Ga3Al2N4P [R3m], -0.5% biaxial strain in the (10-10) plane by PBEsol => minimum optical phonon frequency ω_min at the Γ point (imaginary modes negative) 62.71 cm-1
ordered Sc₀.₅Ga₀.₅N [#10], +1.2% biaxial strain in the (100) plane by RS-DDH => calculated smallest direct gap 2.200 eV
Zn2Hg2Se2STe [Pm] by r2SCAN => formation energy per atom -0.48 eV/atom
8H-SiC [P63mc], +3% uniaxial strain along [1-100] by LDA => strain energy 12.59 meV/atom, uniaxial tensile stress (negative in compression) 13.81 GPa
hexagonal diamond Si [P63/mmc], +1.5% biaxial strain in the (10-10) plane by r2SCAN => strain energy 6.323 meV/atom, half-trace of the in-plane stress tensor (compression negative) 3.287 GPa
ordered ZnSe₀.₂Te₀.₈ [#44] by PET-OMat-S (machine-learned potential) => Hill-averaged shear modulus GH 21.79 GPa, VRH Young's modulus 56.13 GPa, Poisson's ratio (Hill) 0.288, polycrystalline longitudinal sound velocity 3.690 km/s, vt (polycrystal) 2.014 km/s, Debye temperature (elastic) 219.4 K
Nb₄W [#87], +1.5% biaxial strain in the (001) plane by MACE-MPA-0 (machine-learned potential) (remark: without LO-TO splitting) => top zone-centre optical mode 217 cm-1
ordered MgPb₂Te₀.₅S₀.₅Se₂ [#12] by r2SCAN+rVV10 => atomic volume 26.6 Å^3/atom
Ba₃SnS₄O [#160] by HSE06 => atomic volume 30.5 Å^3/atom
VPd₂Ag [#123] by r2SCAN => single-crystal elastic constant C13 130.6 GPa, single-crystal elastic constant C33 217.1 GPa, single-crystal elastic constant C44 73.63 GPa, Poisson's ratio (Hill) 0.342, polycrystalline longitudinal sound velocity 4.838 km/s, vt (polycrystal) 2.369 km/s
ordered ZnSe₀.₂₅S₀.₅Te₀.₂₅ [#8] by Stillinger-Weber (force field) => atomic volume 22.9 Å^3/atom
ZrNbAl4 [F-43m] by r2SCAN => density of states within about 0.2 eV of the Fermi energy 0.360 states/eV per atom
TaNb₃Mo₂C₃ [#156] by OFR2 => density of states within about 0.2 eV of the Fermi energy 0.399 states/eV per atom
Ir₂PtNi [#119], +1.5% biaxial strain in the (001) plane by HSEsol (remark: without LO-TO splitting) => top zone-centre optical mode 239 cm-1
Cd₆HgSe₃Te₄ [#160] by HISS => atomic volume 32.0 Å^3/atom
BaCa2La [P4/mmm] by HSE06 => calculated bandgap 0.00 eV
Heusler TiCu₂Al, -3% uniaxial strain along [110] by PBEsol (remark: without LO-TO splitting) => top zone-centre optical mode 320 cm-1
CaS2 [I4/mcm] by PBEsol => directionally averaged hole effective mass (harmonic mean) 0.430 m_e, Hill-averaged shear modulus GH 38.44 GPa, VRH Young's modulus 95.46 GPa, single-crystal elastic constant C11 106.3 GPa, single-crystal elastic constant C12 67.96 GPa
TaS [#8] by LDA => density of states within about 0.2 eV of the Fermi energy 0.216 states/eV per atom, mean Fermi velocity ⟨vF⟩ 2.604 10⁵ m/s
ordered Ge₀.₅Si₂.₅N₄ [#216], +1.6% uniaxial strain along [111], other dimensions held by HSE06 => calculated bandgap 4.71 eV
Heusler TiRu₂Sn by LDA => density of states within about 0.2 eV of the Fermi energy 0.125 states/eV per atom, mean Fermi velocity ⟨vF⟩ 2.116 10⁵ m/s
Sn₂PbSi [#122] by r2SCAN+SOC => density of states within about 0.4 eV of the Fermi energy 0.086 states/eV per atom
Ga₄BSb₅ [#82] by PBEsol => vt (polycrystal) 2.560 km/s, Debye temperature (elastic) 285.3 K
Li₂InRhO₄ [#10] by N12 => directionally averaged hole effective mass (harmonic mean) 2.248 m_e
Ga₆NPSb₄ [#25] by r2SCAN => calculated density 5.536 g cm⁻³, average nearest-neighbour interatomic distance 2.332 Å, lattice parameter along the a axis 4.077 Å, lattice constant b 12.29 Å, c lattice constant 5.687 Å, ⟨dNN⟩ for Ga 2.208 Å
Cu₃Sc₃SiSe₈ [#81], -1.2% biaxial strain in the (001) plane by r2SCAN => minimum optical phonon frequency ω_min at the Γ point (imaginary modes negative) 36.37 cm-1
V₂MoRu [#123] by LAK (remark: doubtful: it includes the strain energy of another functional's geometry) => formation energy per atom -0.32 eV/atom
ScAg₅ [#123] by PBEsol => formation energy per atom -0.11 eV/atom
YFeC [#129] by HSE06 => atomic volume 14.9 Å^3/atom
CdN2F2 [C2/m] by r2SCAN+D3(BJ) => lattice parameter along the a axis 6.138 Å, lattice constant b 3.543 Å, c lattice constant 7.305 Å, calculated density 3.739 g cm⁻³, average nearest-neighbour interatomic distance 1.788 Å, average distance from Cd to its 6 nearest neighbors 2.252 Å
ZrNiCuSi₂ [#119], -2.4% uniaxial strain along [100] by r2SCAN => atomic volume 13.7 Å^3/atom
ScZnIn₂ [#123] by WC => minimum optical phonon frequency ω_min at the Γ point (imaginary modes negative) 92.50 cm-1